Simulation summary

Within r²SCAN + SOC, CsLuMo₂O₈ in P3̄m1 is found to have a valence-band spin splitting of 0.00 meV, a VB spin-splitting coefficient α of 0.00 eV Å, a spin splitting of the conduction band of 0.00 meV and a spin-splitting coefficient α_CB of 0.00 eV Å.

Within r²SCAN + SOC, Cs₃Rb₃Zn₂O₅ in Cm is found to have a valence-band spin splitting of 0.00 meV and a spin splitting of the conduction band of 0.00 meV.

Within r²SCAN + SOC, Ca₂RhTaO₆ in P2₁/c is found to have a valence-band spin splitting of 0.00 meV, a VB spin-splitting coefficient α of 0.00 eV Å, a spin splitting of the conduction band of 0.00 meV and a spin-splitting coefficient α_CB of 0.00 eV Å.

Within r²SCAN + SOC, La2O2ICl in P4mm is found to have a valence-band spin splitting of 0.00 meV and a spin splitting of the conduction band of 0.00 meV.

Sr₆Se₅ in C2/m was studied in r²SCAN + SOC, where its valence-band spin splitting equals 0.00 meV, its VB spin-splitting coefficient α equals 0.00 eV Å, its spin splitting of the conduction band equals 0.00 meV and its spin-splitting coefficient α_CB equals 0.00 eV Å.

Tl₂AgICl₄ in P2/m was studied in r²SCAN + SOC, where its valence-band spin splitting equals 0.00 meV, its VB spin-splitting coefficient α equals 0.00 eV Å, its spin splitting of the conduction band equals 0.00 meV and its spin-splitting coefficient α_CB equals 0.00 eV Å.

YMoN₃ in Ama2 was studied in r²SCAN + SOC, where its valence-band spin splitting equals 9 meV and its spin splitting of the conduction band equals 0.00 meV.

Within r²SCAN + SOC, RbBrF6 in R-3m is found to have a valence-band spin splitting of 0.00 meV, a VB spin-splitting coefficient α of 0.00 eV Å, a spin splitting of the conduction band of 0.00 meV and a spin-splitting coefficient α_CB of 0.00 eV Å.

Li₂Sr₂ZrS₅ in C2/m was studied in r²SCAN + SOC, where its valence-band spin splitting equals 0.00 meV, its VB spin-splitting coefficient α equals 0.00 eV Å, its spin splitting of the conduction band equals 0.00 meV and its spin-splitting coefficient α_CB equals 0.00 eV Å.

C16H16N2O4Zn in P2/c was studied in r²SCAN + SOC, where its valence-band spin splitting equals 0.00 meV, its VB spin-splitting coefficient α equals 0.00 eV Å, its spin splitting of the conduction band equals 0.00 meV and its spin-splitting coefficient α_CB equals 0.00 eV Å.

BaAlPbH in P3m1 was studied in r²SCAN + SOC, where its valence-band spin splitting equals 0.00 meV, its VB spin-splitting coefficient α equals 0.05 eV Å, its spin splitting of the conduction band equals 0.00 meV and its spin-splitting coefficient α_CB equals 0.10 eV Å.

SbPS₄ in P1̄ was studied in r²SCAN + SOC, where its valence-band spin splitting equals 0.00 meV, its VB spin-splitting coefficient α equals 0.00 eV Å, its spin splitting of the conduction band equals 0.00 meV and its spin-splitting coefficient α_CB equals 0.00 eV Å.

CsSnI3 in P4/mbm was studied in r²SCAN + SOC, where its valence-band spin splitting equals 0.00 meV, its VB spin-splitting coefficient α equals 0.00 eV Å, its spin splitting of the conduction band equals 0.00 meV and its spin-splitting coefficient α_CB equals 0.00 eV Å.

Within r²SCAN + SOC, CuTaF₆ in R3̄ is found to have a valence-band spin splitting of 0.00 meV, a VB spin-splitting coefficient α of 0.00 eV Å, a spin splitting of the conduction band of 0.00 meV and a spin-splitting coefficient α_CB of 0.00 eV Å.

SrCaAgBi in F4̄3m was studied in r²SCAN + SOC, where its valence-band spin splitting equals 98 meV, its VB spin-splitting coefficient α equals 1.4 eV Å and its spin splitting of the conduction band equals 0.00 meV.

Ca₂Zn₂As₃ in C2/m was studied in r²SCAN + SOC, where its valence-band spin splitting equals 0.00 meV, its VB spin-splitting coefficient α equals 0.00 eV Å, its spin splitting of the conduction band equals 0.00 meV and its spin-splitting coefficient α_CB equals 0.00 eV Å.

Within r²SCAN + SOC, Cs₂HfMo₃O₁₂ in C2/c is found to have a valence-band spin splitting of 0.00 meV, a VB spin-splitting coefficient α of 0.00 eV Å, a spin splitting of the conduction band of 0.00 meV and a spin-splitting coefficient α_CB of 0.00 eV Å.

KNaZnP₂O₇ in P2₁/c was studied in r²SCAN + SOC, where its valence-band spin splitting equals 0.00 meV, its VB spin-splitting coefficient α equals 0.00 eV Å, its spin splitting of the conduction band equals 0.00 meV and its spin-splitting coefficient α_CB equals 0.00 eV Å.

Within r²SCAN + SOC, Cs2Li2HfS4 in C2/m is found to have a valence-band spin splitting of 0.00 meV, a VB spin-splitting coefficient α of 0.00 eV Å, a spin splitting of the conduction band of 0.00 meV and a spin-splitting coefficient α_CB of 0.00 eV Å.

Ag₂ZrBr₆ in R3̄ was studied in r²SCAN + SOC, where its valence-band spin splitting equals 0.00 meV, its VB spin-splitting coefficient α equals 0.00 eV Å, its spin splitting of the conduction band equals 0.00 meV and its spin-splitting coefficient α_CB equals 0.00 eV Å.

C₁₃H₈Br₂ClN₃O₂ in P1̄ was studied in r²SCAN + SOC, where its valence-band spin splitting equals 0.00 meV, its VB spin-splitting coefficient α equals 0.00 eV Å, its spin splitting of the conduction band equals 0.00 meV and its spin-splitting coefficient α_CB equals 0.00 eV Å.

MgCd3Te4 in Amm2 was studied in r²SCAN + SOC, where its valence-band spin splitting equals 0.00 meV, its VB spin-splitting coefficient α equals 0.09 eV Å, its spin splitting of the conduction band equals 0.00 meV and its spin-splitting coefficient α_CB equals 0.06 eV Å.

Cs₃Sb₂Br₃Cl₆ in P3̄m1 was studied in r²SCAN + SOC, where its valence-band spin splitting equals 0.00 meV, its VB spin-splitting coefficient α equals 0.00 eV Å, its spin splitting of the conduction band equals 0.00 meV and its spin-splitting coefficient α_CB equals 0.00 eV Å.

Within r²SCAN + SOC, Sr₃TeO₆ in R3̄ is found to have a valence-band spin splitting of 0.00 meV, a VB spin-splitting coefficient α of 0.00 eV Å, a spin splitting of the conduction band of 0.00 meV and a spin-splitting coefficient α_CB of 0.00 eV Å.